Simulation summary

We ran DFT-PBEsol on Ta3Nb4 (I4/mmm) and found that its density of states within about 0.2 eV of the Fermi energy is 1.472 states/eV per atom.